Relaxed structures from a DFT study of these cases:
- a 2-atom Re cluster on bare monoclinic HfO2(-111)
- a single Re adatom on bare monoclinic HfO2(-111)
- a 3-atom Re cluster on bare monoclinic HfO2(-111)
- a 4-atom Re cluster on bare monoclinic HfO2(-111)
- a 5-atom Re cluster on bare monoclinic HfO2(-111)
- a 6-atom Re cluster on bare monoclinic HfO2(-111)

They can include metastable forms and reference structures, such as a clean host or a free molecule. Learned potentials proposed many of the starting structures, and made any amorphous part.

A slab (Hf36O72Re5, net moment 1 μB), relaxed in rev-vdW-DF2 with the first 36 atoms held:
113
Lattice="11.8704 0 0 -4.9449 11.0328 0 0 0 27.3" pbc="T T F"
O 7.924 3.174 2
O 2.319 6.852 2
O -3.286 10.529 2
O 10.59 0.416 2.448
O 4.985 4.093 2.448
O -0.62 7.771 2.448
O 4.385 0.5 2.553
O -1.22 4.177 2.553
O 5.045 7.855 2.553
O 8.164 0.628 2.949
Hf 9.442 2.306 2.904
O 2.559 4.306 2.949
Hf 3.837 5.984 2.904
O -3.046 7.983 2.949
Hf -1.768 9.662 2.904
O 1.771 1.988 3.136
O 8.036 5.665 3.136
O 2.431 9.343 3.136
Hf 3.79 2.556 3.16
Hf -1.815 6.234 3.16
Hf 4.451 9.911 3.16
Hf 6.25 0.095 3.445
Hf 0.579 0.316 3.425
Hf 0.645 3.772 3.445
Hf 6.844 3.994 3.425
Hf 6.91 7.45 3.445
Hf 1.239 7.671 3.425
O 5.826 2.098 3.943
O 0.221 5.776 3.943
O 6.486 9.454 3.943
O -0.571 2.208 4.154
O 5.695 5.886 4.154
O 0.09 9.564 4.154
O 8.513 3.06 4.492
O 2.908 6.738 4.492
O -2.697 10.416 4.492
O 3.702 2.884 5.11
O -1.882 6.549 5.152
O 4.4 10.25 5.158
O 6.638 0.137 5.518
O 1.007 3.867 5.495
O 7.311 7.532 5.522
O 6.497 3.955 5.739
O 0.899 7.632 5.745
O 0.232 0.253 5.753
Hf -0.132 5.7 6.04
Hf 5.478 2.022 6.067
Hf 6.145 9.389 6.059
O 4.883 7.788 6.196
O 4.218 0.411 6.259
Hf -0.27 2.239 6.309
O -1.376 4.1 6.307
Hf 5.986 5.913 6.297
Hf 0.379 9.597 6.317
Hf 8.529 3.476 6.536
Hf 2.944 7.218 6.477
Hf -2.677 10.888 6.522
O 9.674 1.65 6.562
O 4.033 5.392 6.586
O -1.589 9.025 6.565
Hf 2.755 3.765 6.717
Hf 8.387 0.105 6.803
Hf -2.833 7.437 6.773
O 1.75 1.84 7.064
O 8.057 5.476 7.099
O 2.459 9.2 7.098
O 7.245 1.906 7.215
O 1.61 5.616 7.291
O -3.984 9.274 7.348
O 4.449 3.003 7.522
O -1.052 6.612 7.673
O 5.21 10.213 7.726
O 6.063 6.47 8.331
O -0.319 2.577 8.391
O 0.363 9.777 8.393
O 3.244 7.256 8.63
O 8.805 3.442 8.729
O -2.355 10.944 8.704
O 8.088 0.037 8.925
O 2.352 3.652 8.852
O -3.17 7.318 8.883
O 5.358 1.319 9.042
O 6.298 3.869 9.263
Hf 7.787 5.351 9.288
Hf 1.962 5.683 9.34
Hf 2.166 9.047 9.274
Hf 1.369 1.774 9.437
Hf -3.581 9.322 9.407
Hf 7.225 1.963 9.472
Hf 4.338 3.308 9.566
O 0.258 0.046 9.739
Hf -1.117 6.907 9.653
Hf 5.172 10.507 9.733
O 0.068 5.119 9.809
O 0.937 7.45 9.806
Hf 5.079 7.074 9.921
Hf -0.575 10.816 9.92
Hf -1.218 3.447 9.982
O 6.426 8.719 10.038
O 3.804 5.322 10.229
O -1.731 8.927 10.313
O -2.299 5.38 10.358
O 3.964 8.942 10.379
O 9.857 1.411 10.629
O 3.266 1.689 10.58
O 0.403 2.669 10.87
O 6.509 5.898 10.917
O 1.153 9.906 10.906
Re 6.537 3.904 11.651
Re 8.368 1.935 11.886
Re 6.556 0.447 11.957
Re 4.912 2.044 11.965
Re 6.789 2.764 13.58

A slab (Hf36O72Re6, net moment 2 μB), relaxed in r2SCAN+rVV10 with the first 36 atoms held:
114
Lattice="11.8704 0 0 -4.9449 11.0328 0 0 0 27.3" pbc="T T F"
O 7.924 3.174 2
O 2.319 6.852 2
O -3.286 10.529 2
O 10.59 0.416 2.448
O 4.985 4.093 2.448
O -0.62 7.771 2.448
O 4.385 0.5 2.553
O -1.22 4.177 2.553
O 5.045 7.855 2.553
O 8.164 0.628 2.949
Hf 9.442 2.306 2.904
O 2.559 4.306 2.949
Hf 3.837 5.984 2.904
O -3.046 7.983 2.949
Hf -1.768 9.662 2.904
O 1.771 1.988 3.136
O 8.036 5.665 3.136
O 2.431 9.343 3.136
Hf 3.79 2.556 3.16
Hf -1.815 6.234 3.16
Hf 4.451 9.911 3.16
Hf 6.25 0.095 3.445
Hf 0.579 0.316 3.425
Hf 0.645 3.772 3.445
Hf 6.844 3.994 3.425
Hf 6.91 7.45 3.445
Hf 1.239 7.671 3.425
O 5.826 2.098 3.943
O 0.221 5.776 3.943
O 6.486 9.454 3.943
O -0.571 2.208 4.154
O 5.695 5.886 4.154
O 0.09 9.564 4.154
O 8.513 3.06 4.492
O 2.908 6.738 4.492
O -2.697 10.416 4.492
O 3.725 2.896 5.135
O -1.883 6.55 5.138
O 4.401 10.236 5.129
O 6.633 0.184 5.497
O 1.033 3.831 5.515
O 7.303 7.532 5.498
O 0.231 0.255 5.729
O 6.498 3.949 5.743
O 0.881 7.626 5.729
Hf 6.151 9.366 6.034
Hf 5.456 2.042 6.056
Hf -0.108 5.702 6.073
O 4.207 0.415 6.181
O 4.873 7.794 6.224
Hf -0.278 2.238 6.28
O -1.371 4.095 6.274
Hf 5.984 5.936 6.297
Hf 0.365 9.601 6.261
O 9.629 1.674 6.518
Hf 8.534 3.524 6.482
O 4.062 5.359 6.533
Hf 2.917 7.183 6.476
Hf -2.671 10.868 6.469
O -1.576 9.031 6.56
Hf 8.379 0.1 6.704
Hf 2.805 3.775 6.795
Hf -2.82 7.417 6.766
O 2.422 9.205 7.011
O 1.756 1.811 7.058
O 8.04 5.494 7.078
O 1.658 5.609 7.242
O 7.221 1.926 7.282
O -3.992 9.255 7.303
O -1.11 6.62 7.634
O 5.21 10.282 7.642
O 4.483 2.819 7.665
O -0.345 2.461 8.348
O 6.097 6.478 8.291
O 0.416 10.086 8.295
O 8.826 3.554 8.614
O 3.163 7.357 8.608
O -2.389 10.901 8.59
O 8.036 0.007 8.792
O 2.343 3.592 8.855
O -3.183 7.321 8.911
Hf 1.485 1.695 9.224
Hf 2.166 9.152 9.191
Hf 7.582 1.97 9.339
Hf 7.625 5.401 9.289
O -0.055 5.058 9.415
Hf -3.623 9.334 9.354
O 4.104 5.206 9.485
Hf 2.035 5.643 9.454
O 0.778 7.504 9.528
O 6.499 3.735 9.623
Hf 5.176 10.629 9.604
Hf -1.222 6.809 9.698
O 0.273 0.112 9.79
Hf 4.45 3.218 9.769
Hf -1.261 3.485 9.813
Hf 4.909 7.221 9.822
O 5.733 1.367 9.926
O 6.353 8.807 9.862
Hf -0.58 10.795 9.86
O 9.469 1.598 10.247
O -1.764 8.999 10.245
O 3.233 1.525 10.326
O 3.945 9.155 10.256
O 9.43 5.265 10.357
O 0.48 2.769 10.846
O 6.432 6.134 10.879
O 0.954 9.777 10.863
Re 0.998 7.844 11.538
Re 1.473 4.143 11.817
Re 2.814 6.29 12.098
Re 5.075 5.599 12.253
Re 3.726 3.77 12.601
Re 0.231 5.983 12.64

A slab (Hf36O72Re6, net moment 2 μB), relaxed in r2SCAN+rVV10 with the first 36 atoms held:
114
Lattice="11.8704 0 0 -4.9449 11.0328 0 0 0 27.3" pbc="T T F"
O 7.924 3.174 2
O 2.319 6.852 2
O -3.286 10.529 2
O 10.59 0.416 2.448
O 4.985 4.093 2.448
O -0.62 7.771 2.448
O 4.385 0.5 2.553
O -1.22 4.177 2.553
O 5.045 7.855 2.553
O 8.164 0.628 2.949
Hf 9.442 2.306 2.904
O 2.559 4.306 2.949
Hf 3.837 5.984 2.904
O -3.046 7.983 2.949
Hf -1.768 9.662 2.904
O 1.771 1.988 3.136
O 8.036 5.665 3.136
O 2.431 9.343 3.136
Hf 3.79 2.556 3.16
Hf -1.815 6.234 3.16
Hf 4.451 9.911 3.16
Hf 6.25 0.095 3.445
Hf 0.579 0.316 3.425
Hf 0.645 3.772 3.445
Hf 6.844 3.994 3.425
Hf 6.91 7.45 3.445
Hf 1.239 7.671 3.425
O 5.826 2.098 3.943
O 0.221 5.776 3.943
O 6.486 9.454 3.943
O -0.571 2.208 4.154
O 5.695 5.886 4.154
O 0.09 9.564 4.154
O 8.513 3.06 4.492
O 2.908 6.738 4.492
O -2.697 10.416 4.492
O 3.742 2.884 5.13
O -1.872 6.567 5.136
O 4.383 10.251 5.127
O 6.641 0.19 5.503
O 1.033 3.855 5.494
O 7.29 7.493 5.5
O 0.224 0.279 5.724
O 6.509 3.948 5.729
O 0.884 7.621 5.739
Hf 5.498 2.02 6.031
Hf -0.12 5.702 6.033
Hf 6.133 9.389 6.052
O 4.223 0.435 6.211
O -1.39 4.107 6.184
O 4.882 7.776 6.249
Hf -0.291 2.24 6.273
Hf 5.979 5.912 6.279
Hf 0.382 9.612 6.303
Hf 8.546 3.54 6.498
O 4.016 5.357 6.528
Hf 2.918 7.222 6.489
Hf -2.67 10.869 6.477
O 9.645 1.691 6.592
O -1.551 9.017 6.58
Hf 2.777 3.774 6.716
Hf -2.833 7.439 6.743
Hf 8.386 0.071 6.767
O 1.777 1.83 7.027
O 8.027 5.516 7.107
O 2.409 9.202 7.056
O -3.968 9.272 7.179
O 7.227 1.936 7.296
O 1.598 5.589 7.28
O 4.554 2.94 7.632
O 5.139 10.256 7.624
O -1.076 6.53 7.668
O -0.211 2.77 8.295
O 5.934 6.203 8.327
O 0.368 10.065 8.323
O 8.857 3.576 8.631
O 3.177 7.205 8.587
O -2.335 10.946 8.62
O 2.435 3.683 8.805
O -3.149 7.363 8.841
O 8.022 0.006 8.877
Hf 1.529 1.745 9.218
O 0.149 0.128 9.342
Hf 7.619 2.023 9.347
Hf 1.974 5.649 9.336
Hf -3.592 9.378 9.326
Hf 7.703 5.484 9.355
Hf 1.987 9.15 9.366
O 6.256 8.73 9.501
Hf 4.513 3.285 9.596
Hf -1.126 6.829 9.645
O 0.873 7.419 9.681
Hf 5.061 10.524 9.689
O 5.713 1.524 9.83
O 6.547 3.849 9.786
Hf 4.936 7.134 9.789
Hf -1.194 3.369 9.886
O 0.119 5.045 9.946
Hf -0.543 10.916 9.966
O 9.454 1.63 10.236
O 3.851 5.294 10.239
O -1.547 8.891 10.202
O 3.32 1.801 10.263
O -2.338 5.306 10.334
O 3.872 8.953 10.3
O 0.291 2.206 10.811
O 6.635 6.57 10.845
O 1.011 10.017 10.806
Re 0.466 0.1 11.533
Re 7.01 8.507 11.697
Re -2.62 9.387 11.945
Re 6.285 10.142 13.411
Re -3.337 10.913 13.738
Re -3.8 8.565 13.899

A slab (Hf36O72Re6), relaxed in r2SCAN+rVV10 with the first 36 atoms held:
114
Lattice="11.8704 0 0 -4.9449 11.0328 0 0 0 27.3" pbc="T T F"
O 7.924 3.174 2
O 2.319 6.852 2
O -3.286 10.529 2
O 10.59 0.416 2.448
O 4.985 4.093 2.448
O -0.62 7.771 2.448
O 4.385 0.5 2.553
O -1.22 4.177 2.553
O 5.045 7.855 2.553
O 8.164 0.628 2.949
Hf 9.442 2.306 2.904
O 2.559 4.306 2.949
Hf 3.837 5.984 2.904
O -3.046 7.983 2.949
Hf -1.768 9.662 2.904
O 1.771 1.988 3.136
O 8.036 5.665 3.136
O 2.431 9.343 3.136
Hf 3.79 2.556 3.16
Hf -1.815 6.234 3.16
Hf 4.451 9.911 3.16
Hf 6.25 0.095 3.445
Hf 0.579 0.316 3.425
Hf 0.645 3.772 3.445
Hf 6.844 3.994 3.425
Hf 6.91 7.45 3.445
Hf 1.239 7.671 3.425
O 5.826 2.098 3.943
O 0.221 5.776 3.943
O 6.486 9.454 3.943
O -0.571 2.208 4.154
O 5.695 5.886 4.154
O 0.09 9.564 4.154
O 8.513 3.06 4.492
O 2.908 6.738 4.492
O -2.697 10.416 4.492
O 3.736 2.911 5.139
O -1.88 6.578 5.125
O 4.402 10.252 5.131
O 6.635 0.185 5.502
O 1.036 3.825 5.509
O 7.307 7.539 5.496
O 0.238 0.269 5.729
O 6.498 3.954 5.737
O 0.881 7.635 5.724
Hf 6.152 9.372 6.029
Hf 5.464 2.042 6.056
Hf -0.118 5.707 6.065
O 4.208 0.424 6.172
O -1.383 4.092 6.214
O 4.871 7.8 6.182
Hf -0.283 2.246 6.27
Hf 5.991 5.944 6.287
Hf 0.37 9.601 6.277
O 9.629 1.676 6.55
Hf 8.534 3.534 6.477
Hf 2.917 7.2 6.471
Hf -2.668 10.884 6.471
O 4.076 5.365 6.603
O -1.563 9.037 6.606
Hf 8.37 0.098 6.722
Hf 2.801 3.783 6.784
Hf -2.813 7.415 6.771
O 2.419 9.201 7.037
O 1.761 1.833 7.08
O 8.028 5.504 7.078
O 1.664 5.607 7.205
O 7.215 1.936 7.284
O -3.99 9.28 7.295
O -1.163 6.52 7.615
O 5.204 10.274 7.645
O 4.504 2.828 7.686
O -0.316 2.581 8.32
O 6.122 6.553 8.264
O 0.445 10.157 8.304
O 8.822 3.571 8.599
O 3.268 7.345 8.588
O -2.372 10.93 8.583
O 8.031 0.027 8.809
O 2.429 3.674 8.868
O -3.155 7.379 8.917
Hf 1.472 1.77 9.24
O 0.791 7.523 9.188
Hf 2.122 9.083 9.234
Hf 7.589 1.993 9.336
Hf 7.656 5.452 9.299
Hf -3.595 9.384 9.336
Hf 2.016 5.747 9.405
O 0.016 5.104 9.515
O 6.516 3.762 9.65
Hf 5.159 10.694 9.592
O 0.267 0.191 9.726
O 4.235 5.233 9.733
Hf -1.124 6.921 9.716
Hf 4.465 3.143 9.774
Hf -1.281 3.535 9.793
Hf 5.011 7.373 9.773
O 6.389 8.911 9.901
Hf -0.584 10.801 9.855
O 5.737 1.393 9.971
O 9.481 1.648 10.236
O 3.958 9.194 10.247
O 3.229 1.525 10.314
O 9.466 5.304 10.317
O -1.748 9.054 10.258
O 0.444 2.848 10.836
O 6.491 6.236 10.847
O 0.937 9.734 10.885
Re 4.793 5.418 11.688
Re 1.228 4.426 11.754
Re 2.617 6.475 12.04
Re 1.095 8.266 12.25
Re -0.115 6.354 12.502
Re 3.369 3.919 12.666

A slab (Hf36O72Re6, net moment 2 μB), relaxed in r2SCAN+rVV10 with the first 36 atoms held:
114
Lattice="11.8704 0 0 -4.9449 11.0328 0 0 0 27.3" pbc="T T F"
O 7.924 3.174 2
O 2.319 6.852 2
O -3.286 10.529 2
O 10.59 0.416 2.448
O 4.985 4.093 2.448
O -0.62 7.771 2.448
O 4.385 0.5 2.553
O -1.22 4.177 2.553
O 5.045 7.855 2.553
O 8.164 0.628 2.949
Hf 9.442 2.306 2.904
O 2.559 4.306 2.949
Hf 3.837 5.984 2.904
O -3.046 7.983 2.949
Hf -1.768 9.662 2.904
O 1.771 1.988 3.136
O 8.036 5.665 3.136
O 2.431 9.343 3.136
Hf 3.79 2.556 3.16
Hf -1.815 6.234 3.16
Hf 4.451 9.911 3.16
Hf 6.25 0.095 3.445
Hf 0.579 0.316 3.425
Hf 0.645 3.772 3.445
Hf 6.844 3.994 3.425
Hf 6.91 7.45 3.445
Hf 1.239 7.671 3.425
O 5.826 2.098 3.943
O 0.221 5.776 3.943
O 6.486 9.454 3.943
O -0.571 2.208 4.154
O 5.695 5.886 4.154
O 0.09 9.564 4.154
O 8.513 3.06 4.492
O 2.908 6.738 4.492
O -2.697 10.416 4.492
O 3.73 2.907 5.137
O -1.879 6.562 5.134
O 4.402 10.24 5.127
O 6.634 0.175 5.497
O 1.035 3.838 5.513
O 7.301 7.537 5.494
O 0.234 0.262 5.729
O 6.495 3.949 5.736
O 0.885 7.626 5.732
Hf 5.465 2.041 6.043
Hf 6.151 9.364 6.032
Hf -0.11 5.707 6.078
O 4.213 0.423 6.186
O 4.866 7.795 6.204
Hf -0.282 2.241 6.273
O -1.375 4.099 6.251
Hf 5.989 5.939 6.289
Hf 0.365 9.596 6.268
O 9.629 1.67 6.517
Hf 8.534 3.534 6.482
Hf 2.919 7.176 6.492
Hf -2.671 10.879 6.468
O 4.064 5.358 6.582
O -1.574 9.038 6.566
Hf 8.38 0.099 6.7
Hf 2.785 3.788 6.788
Hf -2.821 7.418 6.763
O 2.43 9.187 7.031
O 1.764 1.83 7.062
O 8.033 5.503 7.064
O 7.218 1.922 7.267
O 1.651 5.609 7.264
O -3.989 9.265 7.293
O -1.122 6.604 7.631
O 5.209 10.277 7.64
O 4.501 2.84 7.665
O -0.333 2.501 8.322
O 6.086 6.519 8.263
O 0.425 10.081 8.301
O 8.839 3.532 8.59
O -2.382 10.919 8.581
O 3.202 7.326 8.651
O 8.03 0.009 8.785
O 2.399 3.633 8.864
O -3.18 7.343 8.904
Hf 1.467 1.727 9.232
Hf 2.177 9.139 9.204
Hf 7.597 1.974 9.321
Hf 7.601 5.437 9.311
Hf -3.607 9.356 9.341
O -0.038 5.059 9.44
Hf 2.016 5.651 9.532
O 0.777 7.489 9.468
O 6.51 3.724 9.583
Hf 5.179 10.668 9.595
O 0.274 0.134 9.736
Hf 4.473 3.127 9.707
O 4.19 5.178 9.709
Hf -1.225 6.811 9.705
Hf -1.279 3.487 9.803
Hf 4.989 7.317 9.818
O 5.731 1.371 9.903
O 6.38 8.861 9.896
Hf -0.595 10.795 9.851
O 9.468 1.599 10.238
O -1.77 9.03 10.246
O 3.242 1.54 10.314
O 9.431 5.264 10.323
O 3.962 9.189 10.256
O 0.406 2.702 10.81
O 6.466 6.171 10.812
O 0.938 9.813 10.878
Re 0.898 7.896 11.476
Re 1.276 4.179 11.799
Re 4.749 5.324 11.769
Re 2.703 6.43 12.25
Re 0.221 6.049 12.704
Re 3.204 4.131 13.095

A slab (Hf36O72Re6, net moment 2 μB), relaxed in r2SCAN+rVV10 with the first 36 atoms held:
114
Lattice="11.8704 0 0 -4.9449 11.0328 0 0 0 27.3" pbc="T T F"
O 7.924 3.174 2
O 2.319 6.852 2
O -3.286 10.529 2
O 10.59 0.416 2.448
O 4.985 4.093 2.448
O -0.62 7.771 2.448
O 4.385 0.5 2.553
O -1.22 4.177 2.553
O 5.045 7.855 2.553
O 8.164 0.628 2.949
Hf 9.442 2.306 2.904
O 2.559 4.306 2.949
Hf 3.837 5.984 2.904
O -3.046 7.983 2.949
Hf -1.768 9.662 2.904
O 1.771 1.988 3.136
O 8.036 5.665 3.136
O 2.431 9.343 3.136
Hf 3.79 2.556 3.16
Hf -1.815 6.234 3.16
Hf 4.451 9.911 3.16
Hf 6.25 0.095 3.445
Hf 0.579 0.316 3.425
Hf 0.645 3.772 3.445
Hf 6.844 3.994 3.425
Hf 6.91 7.45 3.445
Hf 1.239 7.671 3.425
O 5.826 2.098 3.943
O 0.221 5.776 3.943
O 6.486 9.454 3.943
O -0.571 2.208 4.154
O 5.695 5.886 4.154
O 0.09 9.564 4.154
O 8.513 3.06 4.492
O 2.908 6.738 4.492
O -2.697 10.416 4.492
O 3.722 2.896 5.126
O -1.863 6.561 5.13
O 4.394 10.245 5.137
O 6.63 0.136 5.501
O 1.035 3.868 5.502
O 7.299 7.533 5.494
O 0.224 0.266 5.739
O 6.489 3.957 5.724
O 0.905 7.626 5.729
Hf -0.108 5.697 6.031
Hf 6.145 9.38 6.033
Hf 5.473 2.034 6.051
O -1.381 4.113 6.212
O 4.876 7.785 6.186
O 4.222 0.421 6.252
Hf -0.278 2.256 6.304
Hf 5.974 5.917 6.272
Hf 0.374 9.588 6.279
Hf 8.54 3.514 6.478
Hf 2.941 7.217 6.497
O -1.589 9.034 6.524
Hf -2.687 10.901 6.489
O 9.66 1.662 6.579
O 4.04 5.369 6.591
Hf 8.377 0.086 6.743
Hf -2.828 7.452 6.716
Hf 2.78 3.75 6.766
O 8.043 5.508 7.026
O 1.75 1.846 7.054
O 2.423 9.192 7.108
O 7.244 1.918 7.177
O 1.622 5.614 7.297
O -4.006 9.267 7.28
O 4.478 2.905 7.62
O -1.05 6.618 7.633
O 5.19 10.208 7.668
O -0.291 2.709 8.324
O 6.055 6.446 8.294
O 0.329 9.873 8.328
O 8.872 3.589 8.621
O 3.252 7.253 8.632
O -2.426 10.882 8.586
O 8.06 0.006 8.84
O -3.17 7.359 8.805
O 2.415 3.682 8.877
Hf 7.795 5.423 9.218
Hf 7.609 2.019 9.327
O 6.411 3.804 9.344
Hf 2.015 5.699 9.348
Hf -3.629 9.325 9.337
Hf 1.322 1.796 9.37
Hf 2.103 9.157 9.351
O 5.588 1.372 9.479
Hf -1.089 6.964 9.596
Hf 5.141 10.505 9.644
O 0.215 0.062 9.682
Hf 4.398 3.164 9.685
O 0.108 5.201 9.83
O 0.944 7.526 9.791
Hf -0.668 10.816 9.784
Hf 5.073 7.043 9.887
O 6.385 8.72 9.943
Hf -1.208 3.562 9.966
O 9.666 1.534 10.199
O 3.849 5.305 10.237
O -1.752 8.97 10.24
O 3.208 1.597 10.303
O -2.284 5.478 10.262
O 3.928 8.983 10.334
O 0.347 2.663 10.809
O 6.56 5.881 10.811
O 1.033 10.255 10.849
Re 6.732 3.762 11.526
Re 6.373 1.127 11.711
Re 8.602 2.034 11.941
Re 5.639 2.778 13.415
Re 7.883 3.563 13.731
Re 7.436 1.213 13.904

A slab (Hf36O72Re6), relaxed in PBEsol with the first 36 atoms held:
114
Lattice="11.8704 0 0 -4.9449 11.0328 0 0 0 27.3" pbc="T T F"
O 7.924 3.174 2
O 2.319 6.852 2
O -3.286 10.529 2
O 10.59 0.416 2.448
O 4.985 4.093 2.448
O -0.62 7.771 2.448
O 4.385 0.5 2.553
O -1.22 4.177 2.553
O 5.045 7.855 2.553
O 8.164 0.628 2.949
Hf 9.442 2.306 2.904
O 2.559 4.306 2.949
Hf 3.837 5.984 2.904
O -3.046 7.983 2.949
Hf -1.768 9.662 2.904
O 1.771 1.988 3.136
O 8.036 5.665 3.136
O 2.431 9.343 3.136
Hf 3.79 2.556 3.16
Hf -1.815 6.234 3.16
Hf 4.451 9.911 3.16
Hf 6.25 0.095 3.445
Hf 0.579 0.316 3.425
Hf 0.645 3.772 3.445
Hf 6.844 3.994 3.425
Hf 6.91 7.45 3.445
Hf 1.239 7.671 3.425
O 5.826 2.098 3.943
O 0.221 5.776 3.943
O 6.486 9.454 3.943
O -0.571 2.208 4.154
O 5.695 5.886 4.154
O 0.09 9.564 4.154
O 8.513 3.06 4.492
O 2.908 6.738 4.492
O -2.697 10.416 4.492
O 3.728 2.903 5.138
O -1.881 6.558 5.134
O 4.4 10.235 5.126
O 6.628 0.182 5.497
O 1.032 3.837 5.513
O 7.301 7.535 5.494
O 0.234 0.259 5.724
O 6.499 3.953 5.733
O 0.883 7.623 5.728
Hf 5.454 2.042 6.047
Hf 6.149 9.36 6.023
Hf -0.111 5.702 6.074
O 4.208 0.419 6.188
O -1.38 4.097 6.249
O 4.868 7.791 6.21
Hf -0.278 2.243 6.269
Hf 5.99 5.943 6.296
Hf 0.368 9.599 6.264
O 9.628 1.675 6.519
Hf 8.529 3.529 6.476
Hf 2.91 7.176 6.486
Hf -2.676 10.873 6.467
O 4.065 5.36 6.584
O -1.573 9.036 6.564
Hf 8.377 0.103 6.699
Hf 2.795 3.785 6.797
Hf -2.813 7.419 6.767
O 2.422 9.193 7.019
O 1.755 1.823 7.062
O 8.028 5.501 7.074
O 7.219 1.929 7.266
O 1.654 5.605 7.259
O -3.991 9.257 7.29
O -1.124 6.599 7.632
O 5.206 10.281 7.627
O 4.499 2.836 7.671
O -0.341 2.506 8.319
O 6.086 6.498 8.286
O 0.421 10.074 8.299
O 8.821 3.552 8.597
O 3.216 7.346 8.62
O -2.387 10.905 8.575
O 8.023 0.014 8.777
O 2.4 3.617 8.863
O -3.183 7.334 8.907
Hf 1.466 1.719 9.223
Hf 2.174 9.139 9.199
Hf 7.588 1.979 9.317
Hf 7.624 5.414 9.286
Hf -3.61 9.351 9.332
O -0.043 5.065 9.44
O 0.78 7.485 9.447
Hf 2.016 5.657 9.523
O 6.501 3.725 9.614
Hf 5.178 10.687 9.575
O 0.271 0.132 9.727
O 4.185 5.171 9.655
Hf -1.223 6.814 9.717
Hf 4.452 3.087 9.76
Hf -1.274 3.493 9.801
Hf 4.959 7.364 9.801
Hf -0.601 10.77 9.849
O 5.723 1.357 9.899
O 6.376 8.872 9.904
O 9.46 1.607 10.223
O -1.775 9.016 10.239
O 3.966 9.216 10.239
O 3.226 1.491 10.316
O 9.434 5.261 10.331
O 0.396 2.686 10.813
O 6.51 6.186 10.864
O 0.925 9.79 10.88
Re 0.937 7.87 11.441
Re 4.837 5.307 11.547
Re 1.326 4.147 11.751
Re 2.768 6.402 12.14
Re 0.299 6.028 12.688
Re 3.388 4.037 12.844

A slab (Hf36O72Re6, net moment 2 μB), relaxed in rev-vdW-DF2 with the first 36 atoms held:
114
Lattice="11.8704 0 0 -4.9449 11.0328 0 0 0 27.3" pbc="T T F"
O 7.924 3.174 2
O 2.319 6.852 2
O -3.286 10.529 2
O 10.59 0.416 2.448
O 4.985 4.093 2.448
O -0.62 7.771 2.448
O 4.385 0.5 2.553
O -1.22 4.177 2.553
O 5.045 7.855 2.553
O 8.164 0.628 2.949
Hf 9.442 2.306 2.904
O 2.559 4.306 2.949
Hf 3.837 5.984 2.904
O -3.046 7.983 2.949
Hf -1.768 9.662 2.904
O 1.771 1.988 3.136
O 8.036 5.665 3.136
O 2.431 9.343 3.136
Hf 3.79 2.556 3.16
Hf -1.815 6.234 3.16
Hf 4.451 9.911 3.16
Hf 6.25 0.095 3.445
Hf 0.579 0.316 3.425
Hf 0.645 3.772 3.445
Hf 6.844 3.994 3.425
Hf 6.91 7.45 3.445
Hf 1.239 7.671 3.425
O 5.826 2.098 3.943
O 0.221 5.776 3.943
O 6.486 9.454 3.943
O -0.571 2.208 4.154
O 5.695 5.886 4.154
O 0.09 9.564 4.154
O 8.513 3.06 4.492
O 2.908 6.738 4.492
O -2.697 10.416 4.492
O -1.884 6.576 5.141
O 4.396 10.248 5.146
O 3.731 2.911 5.154
O 6.637 0.187 5.515
O 1.038 3.828 5.523
O 7.311 7.542 5.509
O 0.235 0.264 5.745
O 0.879 7.631 5.741
O 6.495 3.95 5.754
Hf 6.149 9.369 6.045
Hf 5.46 2.041 6.073
Hf -0.121 5.705 6.082
O 4.202 0.42 6.19
O -1.389 4.089 6.233
O 4.865 7.795 6.202
Hf -0.282 2.247 6.29
Hf 5.994 5.946 6.309
Hf 0.372 9.603 6.297
Hf 8.526 3.524 6.496
Hf 2.91 7.192 6.492
Hf -2.677 10.874 6.491
O 9.627 1.67 6.566
O 4.075 5.359 6.626
O -1.565 9.033 6.623
Hf 8.368 0.088 6.753
Hf 2.8 3.775 6.816
Hf -2.812 7.407 6.803
O 1.756 1.829 7.108
O 8.025 5.5 7.105
O 2.413 9.196 7.069
O 1.655 5.6 7.247
O 7.208 1.925 7.321
O -3.998 9.27 7.334
O 4.502 2.814 7.725
O -1.159 6.513 7.657
O 5.206 10.263 7.685
O 6.111 6.543 8.305
O 0.433 10.149 8.343
O -0.327 2.571 8.356
O 8.819 3.567 8.634
O 3.264 7.342 8.627
O -2.375 10.927 8.618
O 8.028 0.016 8.853
O 2.426 3.666 8.916
O -3.156 7.367 8.963
Hf 1.466 1.76 9.282
Hf 7.649 5.443 9.346
O 0.783 7.511 9.259
Hf 2.114 9.076 9.287
Hf 7.582 1.985 9.384
Hf -3.6 9.376 9.384
Hf 2.014 5.739 9.461
O 0.012 5.09 9.568
Hf 5.151 10.682 9.645
O 6.506 3.754 9.699
O 0.261 0.183 9.786
Hf 4.455 3.135 9.832
Hf -1.293 3.52 9.849
O 4.227 5.231 9.794
Hf -1.132 6.906 9.78
Hf 5.002 7.36 9.835
Hf -0.595 10.793 9.909
O 5.731 1.384 10.031
O 6.386 8.901 9.966
O 9.47 1.641 10.303
O -1.759 9.044 10.324
O 3.947 9.185 10.322
O 3.214 1.514 10.383
O 9.459 5.29 10.386
O 0.44 2.827 10.895
O 6.497 6.223 10.912
O 0.928 9.735 10.945
Re 1.205 4.415 11.813
Re 4.788 5.403 11.759
Re 2.614 6.464 12.124
Re 1.077 8.253 12.299
Re -0.126 6.331 12.603
Re 3.35 3.901 12.74
